compound & system & method & remark & change in adsorption energy from the clean surface (positive if weaker) [eV] \\
\hline
Mo(C$_{6}$H$_{6}$)$_{2}$ adsorbed on Mo(321) already carrying 6.6 CO adsorbates per square nanometre & 1.67 nm² cell & rev-vdW-DF2 & this method missed its lab check on clean surfaces; a bond is so stretched that an adsorbate may be little more than its pieces; an adsorbate's ring lies on the surface, and has nearly left its metal & 1.66 \\
C$_{2}$H$_{5}$ adsorbed on the (111) face of rhodium with an existing adlayer of 1.9 EtCp/nm² & 1.57 nm² cell & optB88-vdW//rev-vdW-DF2 & the same calculation in rev-vdW-DF2 missed its lab check on clean surfaces; the clean surface's cell may differ in width & 0.06 \\
Ru(CO)$_{4}$ adsorbed on Ru(0001) already carrying 7.9 NH adsorbates per square nanometre & 1.02 nm² cell & optB88-vdW//rev-vdW-DF2 & the same calculation in rev-vdW-DF2 missed its lab check on clean surfaces; a ligand is bound by another atom than usual; the layer rearranges into a higher form than its reference, and a lower one may exist; an adsorbed state may be short-lived; it may split as it lands & 0.72 \\
CH3 adsorbed on Al/Ni-terminated NiAl(110) precovered with 1.2 iPr-amd per nm² & 1.64 nm² cell, iPr-amd: N,N'-diisopropylacetamidinate & optB88-vdW//rev-vdW-DF2 & the same calculation in rev-vdW-DF2 missed its lab check on clean surfaces; the clean surface's cell may differ in width & 0.07 \\